DFT results

Calculations on La2NbAg (space group P-1) with DFT-r2SCAN yield a volume of 28 Å³/atom.

Calculations on Al2Ti2O7 (space group P1) with DFT-r2SCAN yield a volume of 10 Å³/atom.

Calculations on Ba2LaPaO6 (space group Fm-3m) with DFT-r2SCAN yield a volume of 19 Å³/atom.

Calculations on Ti3MoN5 (space group P-1) with DFT-r2SCAN yield a volume of 10 Å³/atom.

Calculations on Mn3NiSi (space group P213) with DFT-r2SCAN yield a volume of 13 Å³/atom.

Calculations on Fe3Co3Zn2 (space group Amm2) with DFT-r2SCAN yield a volume of 12 Å³/atom.

Calculations on Fe3Co2Rh (space group P4/mmm) with r²SCAN+rVV10 yield a volume of 12 Å³/atom.

Calculations on K8Pb2O7(O2) (space group P1) with DFT-r2SCAN yield a volume of 20 Å³/atom.